DFT results

| formula | space group | method | result | expt. |
|---|---|---|---|---|
| Lu4Hf3N4S6 | Pm | HSE06 | magnetization M 0.0 μ_B/atom | - |
| Fe2Al5 | C2/m | r2SCAN | mass per unit volume 4.06 g/cm³; formation energy ΔE_cp relative to the most competing phases 64 meV/atom; cohesive energy per atom 4.07 eV atom⁻¹; density of states at the Fermi energy 0.51 per eV per atom | Fe2Al5 (orthorhombic, Cmcm): density 4.11 g/cm³ |
| PdAlSn | F-43m | r2SCAN | average volume per atom 19 Å^3/atom | - |
| Hf6SnBAs | P-6 | r2SCAN | average volume per atom 19 Å^3/atom | - |